monoclinic SrIrO4 (strontium iridium oxide) [C2/c] by MACE-MPA-0 (machine-learned potential) => G_VRH 21.13 GPa, Young's modulus E in the Hill approximation 56.63 GPa, Poisson's ratio νH in the Hill approximation 0.340, longitudinal sound velocity vl (polycrystalline) 3.753 km s⁻¹, polycrystalline shear wave velocity 1.848 km s⁻¹, elastic-constant Debye temperature TD 248.4 K
rhombohedral Fe6MnCo2 intermetallic [R-3] by MEAM (force field) => G_VRH 77.46 GPa, Young's modulus E in the Hill approximation 203.4 GPa, maximum zone-centre phonon frequency ω_max of the modelled cell 292.4 1/cm, alloy formation enthalpy from the P-3m1 parent compounds Fe2Co and Fe2Mn -21.75 meV per atom, Poisson's ratio νH in the Hill approximation 0.313, longitudinal sound velocity vl (polycrystalline) 5.942 km s⁻¹
orthorhombic Ca2MgTe3 (calcium magnesium telluride) [Immm] by SevenNet-0 (machine-learned potential) => G_VRH 20.79 GPa, Young's modulus E in the Hill approximation 53.34 GPa, maximum zone-centre phonon frequency ω_max of the modelled cell 197.6 1/cm, Poisson's ratio νH in the Hill approximation 0.283, longitudinal sound velocity vl (polycrystalline) 3.969 km s⁻¹, polycrystalline shear wave velocity 2.184 km s⁻¹
cubic MgBe3Po4 [P-43m] by PET-MAD-S 1.6 (machine-learned potential) => G_VRH 22.01 GPa, Young's modulus E in the Hill approximation 56.13 GPa, maximum zone-centre phonon frequency ω_max of the modelled cell 422.6 1/cm, alloy formation enthalpy from the F-43m parent compounds BePo and MgPo 57.41 meV per atom, Poisson's ratio νH in the Hill approximation 0.275, longitudinal sound velocity vl (polycrystalline) 3.276 km s⁻¹
tetragonal ordered AlP0.5As0.5 [I-42d] by PET-MAD-S 1.6 (machine-learned potential) => G_VRH 43.66 GPa, Young's modulus E in the Hill approximation 109.1 GPa, single-crystal elastic constant C11 111.6 GPa, single-crystal elastic constant C12 53.13 GPa, single-crystal elastic constant C13 52.91 GPa, single-crystal elastic constant C33 111.7 GPa
monoclinic Pt4Cu3Al intermetallic [C2/m] by PET-OMat-S (machine-learned potential) => G_VRH 61.93 GPa, Young's modulus E in the Hill approximation 167.5 GPa, single-crystal elastic constant C11 266.9 GPa, single-crystal elastic constant C12 139.8 GPa, single-crystal elastic constant C13 172.2 GPa, single-crystal elastic constant C33 207.8 GPa
tetragonal SrTiNiAs2 (strontium titanium nickel arsenide) [I-4m2] by MACE-MPA-0 (machine-learned potential) => G_VRH 28.93 GPa, Young's modulus E in the Hill approximation 76.05 GPa, single-crystal elastic constant C11 126.0 GPa, single-crystal elastic constant C12 46.32 GPa, single-crystal elastic constant C13 45.68 GPa, single-crystal elastic constant C33 93.29 GPa
tetragonal Y2VAsO8 [I-4m2] by HSE06 => G_VRH 56.69 GPa, Young's modulus E in the Hill approximation 149.5 GPa, single-crystal elastic constant C11 243.8 GPa, single-crystal elastic constant C12 44.00 GPa, single-crystal elastic constant C13 90.93 GPa, single-crystal elastic constant C33 326.3 GPa
orthorhombic LaIrIn4 intermetallic [Pmma] by PET-OMAD-S (machine-learned potential) => G_VRH 28.48 GPa, Young's modulus E in the Hill approximation 76.57 GPa, Poisson's ratio νH in the Hill approximation 0.344, longitudinal sound velocity vl (polycrystalline) 3.545 km s⁻¹, polycrystalline shear wave velocity 1.728 km s⁻¹, elastic-constant Debye temperature TD 203.4 K
Ta3NbS8 [Immm] by PET-OMAD-S (machine-learned potential) (remark: doubtful: the cell is unstable against strain in DFT) => G_VRH 47.08 GPa, Young's modulus E in the Hill approximation 124.6 GPa, Poisson's ratio νH in the Hill approximation 0.324, longitudinal sound velocity vl (polycrystalline) 5.344 km s⁻¹, polycrystalline shear wave velocity 2.729 km s⁻¹, elastic-constant Debye temperature TD 338.0 K
chalcopyrite silver indium diselenide by SOGGA => G_VRH 13.94 GPa, Young's modulus E in the Hill approximation 38.61 GPa, single-crystal elastic constant C11 67.06 GPa, single-crystal elastic constant C12 50.80 GPa, single-crystal elastic constant C13 50.29 GPa, single-crystal elastic constant C33 65.83 GPa
BiInF6 [R-3] by PET-MAD-S 1.6 (machine-learned potential) (remark: doubtful: it relaxed to a cell whose proportions differ from the given one's by over 8%) => G_VRH 13.85 GPa, Young's modulus E in the Hill approximation 32.55 GPa, single-crystal elastic constant C11 26.31 GPa, single-crystal elastic constant C12 0.41 GPa, single-crystal elastic constant C13 19.08 GPa, single-crystal elastic constant C33 59.10 GPa
orthorhombic Li2BeGe (lithium beryllium germanide) [Imm2] by PBEsol => G_VRH 56.47 GPa, Young's modulus E in the Hill approximation 129.8 GPa, Poisson's ratio νH in the Hill approximation 0.149, longitudinal sound velocity vl (polycrystalline) 6.509 km s⁻¹, polycrystalline shear wave velocity 4.179 km s⁻¹, elastic-constant Debye temperature TD 592.6 K
orthorhombic LaTaN2O [Pmc21] by PBEsol => G_VRH 100.2 GPa, Young's modulus E in the Hill approximation 254.6 GPa, Poisson's ratio νH in the Hill approximation 0.271, longitudinal sound velocity vl (polycrystalline) 5.873 km s⁻¹, polycrystalline shear wave velocity 3.294 km s⁻¹
tetragonal Rh8Co intermetallic [I4/mmm] by MACE-MPA-0 (machine-learned potential) (remark: not the ground state) => G_VRH 143.1 GPa, Young's modulus E in the Hill approximation 366.3 GPa, single-crystal elastic constant C11 489.4 GPa, single-crystal elastic constant C12 132.1 GPa, single-crystal elastic constant C13 210.3 GPa, single-crystal elastic constant C33 414.5 GPa
tetragonal Sc2TaV5Ru8 intermetallic [I4/mmm] by PET-OMat-S (machine-learned potential) => G_VRH 88.89 GPa, Young's modulus E in the Hill approximation 232.7 GPa, maximum zone-centre phonon frequency ω_max of the modelled cell 315.0 1/cm, alloy formation enthalpy from the P4/mmm parent compounds ScV3Ru4 and ScTa3Ru4 9.743 meV per atom, Poisson's ratio νH in the Hill approximation 0.309, longitudinal sound velocity vl (polycrystalline) 5.813 km s⁻¹
monoclinic CoCu3 intermetallic [C2/m] by MACE-MPA-0 (machine-learned potential) => G_VRH 59.24 GPa, Young's modulus E in the Hill approximation 156.4 GPa, Poisson's ratio νH in the Hill approximation 0.321, longitudinal sound velocity vl (polycrystalline) 5.034 km s⁻¹, polycrystalline shear wave velocity 2.587 km s⁻¹, elastic-constant Debye temperature TD 379.9 K
triclinic FePdPt3 intermetallic [P-1] by PET-OMat-S (machine-learned potential) => G_VRH 68.47 GPa, Young's modulus E in the Hill approximation 179.8 GPa, maximum zone-centre phonon frequency ω_max of the modelled cell 210.0 1/cm, Poisson's ratio νH in the Hill approximation 0.313, longitudinal sound velocity vl (polycrystalline) 3.894 km s⁻¹, polycrystalline shear wave velocity 2.033 km s⁻¹
tetragonal Ca3PClBr2 [P4/mmm] by PET-OMAD-S (machine-learned potential) => G_VRH 26.78 GPa, Young's modulus E in the Hill approximation 65.08 GPa, single-crystal elastic constant C11 96.54 GPa, single-crystal elastic constant C12 11.36 GPa, single-crystal elastic constant C13 9.48 GPa, single-crystal elastic constant C33 89.41 GPa
monoclinic InSe (indium monoselenide) [C2/m] by r²SCAN+D3(BJ) => G_VRH 14.73 GPa, Young's modulus E in the Hill approximation 37.42 GPa, Poisson's ratio νH in the Hill approximation 0.270
triclinic SrAg2SiTe3Se [P1] by r²SCAN => G_VRH 8.65 GPa, Young's modulus E in the Hill approximation 23.51 GPa, Poisson's ratio νH in the Hill approximation 0.358, longitudinal sound velocity vl (polycrystalline) 2.655 km s⁻¹, polycrystalline shear wave velocity 1.248 km s⁻¹, elastic-constant Debye temperature TD 135.2 K
KVCl6 [F-43m] by PET-OMat-S (machine-learned potential) => G_VRH 3.39 GPa, Young's modulus E in the Hill approximation 8.77 GPa, single-crystal elastic constant C11 10.61 GPa, single-crystal elastic constant C12 5.40 GPa, single-crystal elastic constant C44 4.04 GPa, Poisson's ratio νH in the Hill approximation 0.295
tetragonal LiAg2PSe4 [I-42m] by PET-OMAD-S (machine-learned potential) => G_VRH 11.36 GPa, Young's modulus E in the Hill approximation 31.22 GPa, single-crystal elastic constant C11 49.92 GPa, single-crystal elastic constant C12 33.16 GPa, single-crystal elastic constant C13 38.85 GPa, single-crystal elastic constant C33 56.32 GPa
Rb2Bi2O5 [P1] by r²SCAN (remark: doubtful: a reported test of magnetic order or of stability may not show what is said of it) => G_VRH 14.80 GPa, Young's modulus E in the Hill approximation 37.78 GPa
orthorhombic Cr2Co3Ni3 intermetallic [Fmmm] by MEAM (force field) => G_VRH 77.62 GPa, Young's modulus E in the Hill approximation 207.1 GPa, maximum zone-centre phonon frequency ω_max of the modelled cell 266.9 1/cm, alloy formation enthalpy from the Pm-3m parent compounds CrNi3 and CrCo3 -8.163 meV per atom, Poisson's ratio νH in the Hill approximation 0.334, longitudinal sound velocity vl (polycrystalline) 6.044 km s⁻¹
tetragonal Ru5Sn7 intermetallic [I4mm] by MACE-MPA-0 (machine-learned potential) => G_VRH 56.15 GPa, Young's modulus E in the Hill approximation 147.1 GPa, single-crystal elastic constant C11 208.5 GPa, single-crystal elastic constant C12 121.3 GPa, single-crystal elastic constant C13 85.28 GPa, single-crystal elastic constant C33 173.1 GPa
tetragonal Cu3NiAl4 intermetallic [P4/mmm] by MACE-MPA-0 (machine-learned potential) => G_VRH 35.29 GPa, Young's modulus E in the Hill approximation 97.39 GPa, single-crystal elastic constant C11 144.9 GPa, single-crystal elastic constant C12 129.6 GPa, single-crystal elastic constant C13 129.2 GPa, single-crystal elastic constant C33 151.6 GPa
orthorhombic LaCe2Fe3Ge9 (lanthanum cerium iron germanide) [Fmm2] by PET-OMat-S (machine-learned potential) => G_VRH 48.74 GPa, Young's modulus E in the Hill approximation 124.9 GPa, maximum zone-centre phonon frequency ω_max of the modelled cell 323.2 1/cm, Poisson's ratio νH in the Hill approximation 0.282, longitudinal sound velocity vl (polycrystalline) 4.661 km s⁻¹, polycrystalline shear wave velocity 2.569 km s⁻¹
Al2InSb3 [Cmc21] by r²SCAN => G_VRH 28.60 GPa, Young's modulus E in the Hill approximation 72.43 GPa, alloy formation enthalpy from the P63mc parent compounds InSb and AlSb -0.775 meV per atom, Poisson's ratio νH in the Hill approximation 0.266, Vickers hardness (empirical model) 4.318 GPa, longitudinal sound velocity vl (polycrystalline) 4.358 km s⁻¹
MnCuIn2 [P4/mmm] by SevenNet-0 (machine-learned potential) => G_VRH 14.30 GPa, Young's modulus E in the Hill approximation 40.23 GPa, single-crystal elastic constant C11 105.5 GPa, single-crystal elastic constant C12 46.96 GPa, single-crystal elastic constant C13 67.88 GPa, single-crystal elastic constant C33 73.33 GPa
tetragonal MgRh2Ni intermetallic [I-4m2] by SevenNet-l3i5 (machine-learned potential) => G_VRH 46.34 GPa, Young's modulus E in the Hill approximation 128.4 GPa, single-crystal elastic constant C11 208.7 GPa, single-crystal elastic constant C12 171.9 GPa, single-crystal elastic constant C13 171.9 GPa, single-crystal elastic constant C33 242.5 GPa
monoclinic La4Pd2Sn5 intermetallic [C2/m] by PET-OMAD-S (machine-learned potential) => G_VRH 30.65 GPa, Young's modulus E in the Hill approximation 79.59 GPa, Poisson's ratio νH in the Hill approximation 0.298, longitudinal sound velocity vl (polycrystalline) 3.699 km s⁻¹, polycrystalline shear wave velocity 1.983 km s⁻¹, elastic-constant Debye temperature TD 221.5 K